Calculated properties

formula & system & method & remark & isotropic ¹⁷O hyperfine coupling [MHz] & principal ¹⁷O hyperfine value (smallest in size) [MHz] & principal ¹⁷O hyperfine value (middle in size) [MHz] & principal ¹⁷O hyperfine value (largest in size) [MHz] \\
\hline
amorphous multicomponent oxide with In, Ga and Zn cations in a mole ratio of 1:3:2 & O atom (neighbours Ga at 1.86 Å (which has 4 O), Zn at 1.94 Å (4 O), Zn at 1.94 Å (4 O), In at 2.40 Å (4 O); 3.21 Å from the defect) at an O vacancy holding one H (charge 0; as H on metal; the missing O was bonded to 2 In and 1 Ga; nearest metals In at 1.7 Å, In at 2.0 Å, Ga at 2.2 Å, Zn at 3.4 Å and Zn at 3.5 Å) & LAK on r²SCAN geometries & not checked against measurements; a learned potential made the glass; this form is never the stable one in HSE06 & -65.6 & -55.3 & -55.4 & -86.0 \\
reduced-density amorphous InGaZnO₄ (ρ = 5.24 g cm⁻³) & O atom (neighbours Ga at 1.93 Å (which has 5 O), Zn at 1.97 Å (4 O), In at 2.18 Å (5 O), In at 2.34 Å (4 O); 4.65 Å from the defect) at an O vacancy holding one H (charge 0; as H on metal; the missing O was bonded to 1 In, 1 Ga and 1 Zn; nearest metals Ga at 1.7 Å, Zn at 1.9 Å, Zn at 2.9 Å, In at 3.1 Å and In at 3.6 Å) & HSE06 on r²SCAN geometries & not checked against measurements; a learned potential made the glass; it may ionize in a larger cell & -62.3 & -54.4 & -54.4 & -78.1 \\
a-InGaO (In:Ga = 1:5) & O atom (neighbours Ga at 1.86 Å (which has 4 O), Ga at 1.93 Å (5 O), In at 2.04 Å (5 O); 2.59 Å from the defect) at interstitial H (charge 0; as unbonded H; nearest metals Ga at 2.2 Å, Ga at 2.9 Å, Ga at 3.0 Å, Ga at 3.1 Å and Ga at 3.1 Å) & HSE06 on r²SCAN geometries & a learned potential made the glass; this form is never the stable one in HSE06 & -7.5 & -1.2 & -1.4 & -19.9 \\
amorphous multicomponent oxide with In, Ga and Zn cations in a mole ratio of 2:3:1 & O atom (neighbours In at 2.11 Å (which has 5 O), Ga at 2.14 Å (5 O), In at 2.20 Å (6 O), In at 2.36 Å (4 O); 3.3 Å from the defect) at an O vacancy holding one H (charge 0; as H on metal; the missing O was bonded to 1 In and 2 Ga; nearest metals In at 1.8 Å, Ga at 1.9 Å, Ga at 2.4 Å, Zn at 2.8 Å and In at 3.0 Å) & LAK on r²SCAN geometries & not checked against measurements; a learned potential made the glass; this form is never the stable one in HSE06 & -73.2 & -60.8 & -61.3 & -97.5 \\
glassy Ga₂O₃ & O atom (neighbours Ga at 1.85 Å (which has 4 O), Ga at 1.86 Å (4 O), Ga at 1.99 Å (4 O); 3.24 Å from the defect) at an O vacancy holding two H (charge +1; as one H on metal and a hydroxyl; the missing O was bonded to 3 Ga; nearest metals Ga at 1.9 Å, Ga at 1.9 Å, Ga at 2.5 Å, Ga at 3.3 Å and Ga at 3.5 Å) & r2SCAN & not checked against measurements; a learned potential made the glass; this form is never the stable one in HSE06 & -149 & -137 & -138 & -173 \\
amorphous multicomponent oxide with In, Ga and Zn cations in a mole ratio of 1:1:2 & O atom (neighbours Zn at 1.95 Å (which has 4 O), Zn at 1.99 Å (4 O), In at 2.18 Å (5 O), In at 2.40 Å (5 O); 2.5 Å from the defect) at interstitial H (charge 0; as H on metal; nearest metals Zn at 1.7 Å, Zn at 1.7 Å, Ga at 2.7 Å, Zn at 3.1 Å and In at 3.2 Å) & LAK on r²SCAN geometries & a learned potential made the glass; the structure isn't a minimum in HSE06; this form is never the stable one in HSE06 & -29.5 & -12.8 & -13.2 & -62.5 \\
amorphous In-Ga-Zn oxide (In:Ga:Zn = 5:1:6) & O atom (neighbours Zn at 1.90 Å (which has 3 O), Zn at 2.00 Å (4 O), In at 2.05 Å (4 O); 2.77 Å from the defect) at an O vacancy holding one H (charge 0; as H on metal; the missing O was bonded to 1 In and 3 Zn; nearest metals Zn at 1.9 Å, Zn at 2.0 Å, In at 2.2 Å, Zn at 2.2 Å and Zn at 3.1 Å) & LAK on r²SCAN geometries & not checked against measurements; a learned potential made the glass; it may ionize in a larger cell; this form is never the stable one in HSE06 & -58.3 & -53.8 & -54.5 & -66.7 \\
amorphous multicomponent oxide with In, Ga and Zn cations in a mole ratio of 2:1:1 & O atom (neighbours Ga at 1.86 Å (which has 5 O), Ga at 1.93 Å (5 O), In at 2.16 Å (4 O); 3.34 Å from the defect) at an O vacancy (charge +1; the missing O was bonded to 2 In and 1 Ga; nearest metals In at 1.9 Å, Ga at 2.2 Å, In at 2.2 Å, Zn at 3.8 Å and In at 3.9 Å) & HSE06 on r²SCAN geometries & not checked against measurements; a learned potential made the glass; this form is never the stable one in HSE06 & -21.7 & -12.5 & -12.7 & -40.0 \\
amorphous In-Ga-Zn oxide (In:Ga:Zn = 1:4:1) & O atom (neighbours Ga at 1.80 Å (which has 3 O), Ga at 1.86 Å (4 O), In at 2.60 Å (6 O); 2.96 Å from the defect) at an O vacancy (charge +1; the missing O was bonded to 1 In and 2 Ga; nearest metals Ga at 1.8 Å, Ga at 1.9 Å, In at 2.2 Å, Ga at 3.0 Å and Ga at 3.2 Å) & HSE06 on r²SCAN geometries & not checked against measurements; a learned potential made the glass; this form is never the stable one in HSE06 & -26.2 & -12.2 & -13.0 & -53.3 \\
a-InGaO (In:Ga = 2:1) & O atom (neighbours In at 2.08 Å (which has 4 O), In at 2.09 Å (6 O), Ga at 2.21 Å (6 O), In at 2.60 Å (7 O); 3.53 Å from the defect) at an O vacancy (charge +1; the missing O was bonded to 2 In and 2 Ga; nearest metals In at 1.8 Å, Ga at 2.0 Å, In at 2.3 Å, Ga at 2.8 Å and Ga at 3.4 Å) & HSE06 on r²SCAN geometries & not checked against measurements; a learned potential made the glass; it may ionize in a larger cell; this form is never the stable one in HSE06 & -19.0 & -10.5 & -10.8 & -35.9 \\
amorphous Ga-Zn oxide (Ga:Zn = 5:1) & O atom (neighbours Ga at 1.84 Å (which has 4 O), Ga at 1.87 Å (5 O), Ga at 1.94 Å (3 O); 2.93 Å from the defect) at an O vacancy (charge +1; the missing O was bonded to 3 Ga; nearest metals Ga at 1.6 Å, Ga at 2.0 Å, Ga at 2.1 Å, Zn at 3.1 Å and Ga at 3.1 Å) & LAK on r²SCAN geometries & not checked against measurements; a learned potential made the glass; this form is never the stable one in HSE06 & -82.0 & -73.0 & -73.0 & -99.0 \\
a-InGaO (In:Ga = 1:1) & O atom (neighbours Ga at 1.88 Å (which has 4 O), In at 2.22 Å (5 O), In at 2.23 Å (6 O), In at 2.37 Å (6 O); 3.46 Å from the defect) at an O vacancy (charge +1; the missing O was bonded to 2 In and 1 Ga; nearest metals In at 1.9 Å, In at 2.0 Å, Ga at 2.3 Å, Ga at 3.6 Å and Ga at 3.6 Å) & LAK on r²SCAN geometries & not checked against measurements; a learned potential made the glass; this form is never the stable one in HSE06 & -45.3 & -37.3 & -37.7 & -60.9 \\
a-GaZnO (Ga:Zn = 1:2) & O atom (neighbours Ga at 1.86 Å (which has 4 O), Zn at 1.92 Å (4 O), Zn at 2.15 Å (4 O), Zn at 2.27 Å (4 O); 2.61 Å from the defect) at an O vacancy (charge +1; the missing O was bonded to 4 Zn; nearest metals Zn at 1.7 Å, Zn at 2.1 Å, Zn at 2.1 Å, Zn at 2.6 Å and Zn at 3.2 Å) & HSE06 on r²SCAN geometries & not checked against measurements; a learned potential made the glass; this form is never the stable one in HSE06 & -99.0 & -92.0 & -92.0 & -113 \\
amorphous In-Ga-Zn oxide (In:Ga:Zn = 3:1:2) & O atom (neighbours Zn at 1.96 Å (which has 5 O), In at 2.19 Å (5 O), In at 2.22 Å (6 O), In at 2.41 Å (5 O); 2.69 Å from the defect) at interstitial H (charge 0; as H on metal; nearest metals In at 2.4 Å, Zn at 2.7 Å, Zn at 2.8 Å, Zn at 3.0 Å and In at 3.1 Å) & r2SCAN & a learned potential made the glass; the structure isn't a minimum in HSE06; this form is never the stable one in HSE06 & -7.4 & 2.1 & 2.5 & -26.8 \\
amorphous Ga-Zn oxide (Ga:Zn = 1:5) & O atom (neighbours Ga at 1.85 Å (which has 3 O), Zn at 1.97 Å (4 O), Zn at 2.03 Å (4 O), Zn at 2.20 Å (5 O); 2.97 Å from the defect) at an O vacancy (charge +1; the missing O was bonded to 1 Ga and 3 Zn; nearest metals Ga at 1.5 Å, Zn at 1.9 Å, Zn at 2.2 Å, Zn at 2.3 Å and Zn at 3.4 Å) & HSE06 on r²SCAN geometries & not checked against measurements; a learned potential made the glass; this form is never the stable one in HSE06 & -23.3 & -8.7 & -8.8 & -52.4 \\
amorphous In-Ga oxide (In:Ga = 3:1) & O atom (neighbours In at 2.08 Å (which has 4 O), In at 2.09 Å (4 O), In at 2.18 Å (6 O); 2.89 Å from the defect) at an O vacancy holding one H (charge 0; as H on metal; the missing O was bonded to 2 In and 1 Ga; nearest metals In at 2.0 Å, In at 2.1 Å, In at 3.4 Å, In at 3.5 Å and In at 3.7 Å) & HSE06 on r²SCAN geometries & not checked against measurements; a learned potential made the glass; this form is never the stable one in HSE06 & -99.0 & -73.0 & -74.0 & -152 \\
amorphous multicomponent oxide with In, Ga and Zn cations in a mole ratio of 2:1:2 & O atom (neighbours Ga at 2.00 Å (which has 5 O), Zn at 2.15 Å (5 O), In at 2.16 Å (4 O), In at 2.44 Å (6 O); 3.36 Å from the defect) at an O vacancy (charge +1; the missing O was bonded to 3 In and 1 Zn; nearest metals In at 2.0 Å, Zn at 2.1 Å, In at 2.2 Å, In at 2.6 Å and Zn at 3.6 Å) & HSE06 on r²SCAN geometries & not checked against measurements; a learned potential made the glass; this form is never the stable one in HSE06 & -31.7 & -23.0 & -23.2 & -49.0 \\
amorphous In-Ga-Zn oxide (In:Ga:Zn = 1:3:6) & O atom (neighbours Ga at 1.79 Å (which has 3 O), Ga at 1.83 Å (4 O), Zn at 2.10 Å (5 O); 3.11 Å from the defect) at an O vacancy (charge +1; the missing O was bonded to 1 Ga and 3 Zn; nearest metals Zn at 2.1 Å, Zn at 2.2 Å, Zn at 2.5 Å, Ga at 2.5 Å and Ga at 3.1 Å) & r2SCAN & not checked against measurements; a learned potential made the glass; this form is never the stable one in HSE06 & -45.9 & -32.4 & -32.9 & -72.4 \\
amorphous In-Zn oxide (In:Zn = 1:1) & O atom (neighbours Zn at 1.96 Å (which has 4 O), In at 2.04 Å (5 O), In at 2.14 Å (5 O); 3.66 Å from the defect) at an O vacancy holding two H (charge +1; as two H on metals; the missing O was bonded to 2 In and 1 Zn; nearest metals Zn at 1.8 Å, In at 2.1 Å, In at 2.2 Å, In at 3.2 Å and In at 3.4 Å) & r2SCAN & a learned potential made the glass; the structure isn't a minimum in HSE06; this form is never the stable one in HSE06 & -9.5 & 0.4 & 0.6 & -29.5 \\
a-GaZnO (Ga:Zn = 1:1) & O atom (neighbours Ga at 1.80 Å (which has 4 O), Ga at 1.86 Å (4 O), Zn at 2.00 Å (4 O); 2.24 Å from the defect) at an O vacancy (charge +1; the missing O was bonded to 1 Ga and 2 Zn; nearest metals Zn at 1.6 Å, Zn at 2.0 Å, Ga at 2.8 Å, Ga at 3.2 Å and Ga at 3.4 Å) & r2SCAN & not checked against measurements; a learned potential made the glass; this form is never the stable one in HSE06 & -51.8 & -44.8 & -44.8 & -65.8 \\
a-InZnO (In:Zn = 1:3) & O atom (neighbours Zn at 1.95 Å (which has 4 O), Zn at 1.99 Å (5 O), Zn at 2.05 Å (4 O), In at 2.31 Å (5 O); H at 2.22 Å; 2.22 Å from the defect) at interstitial H (charge 0; as H on metal; nearest metals Zn at 1.8 Å, Zn at 2.0 Å, In at 2.3 Å, In at 3.0 Å and Zn at 3.1 Å) & r2SCAN & a learned potential made the glass; the structure isn't a minimum in HSE06; this form is never the stable one in HSE06 & -45.0 & -18.0 & -19.0 & -97.0 \\
amorphous In-Ga-Zn oxide (In:Ga:Zn = 1:2:1) & O atom (neighbours Ga at 1.85 Å (which has 3 O), In at 2.16 Å (4 O), In at 2.22 Å (5 O); 3.43 Å from the defect) at an O vacancy (charge +1; the missing O was bonded to 2 Ga and 1 Zn; nearest metals Zn at 1.8 Å, Ga at 1.8 Å, Ga at 2.9 Å, Ga at 3.2 Å and Ga at 3.2 Å) & LAK on r²SCAN geometries & not checked against measurements; a learned potential made the glass; this form is never the stable one in HSE06 & -35.6 & -24.5 & -25.0 & -57.3 \\
amorphous multicomponent oxide with In, Ga and Zn cations in a mole ratio of 10:1:1 & O atom (neighbours Ga at 1.87 Å (which has 4 O), In at 2.07 Å (5 O), In at 2.09 Å (3 O); 3.29 Å from the defect) at an O vacancy (charge +1; the missing O was bonded to 3 In; nearest metals In at 1.7 Å, In at 2.2 Å, In at 2.3 Å, In at 3.2 Å and In at 3.6 Å) & HSE06 on r²SCAN geometries & not checked against measurements; a learned potential made the glass; this form is never the stable one in HSE06 & -35.8 & -26.0 & -26.3 & -55.0 \\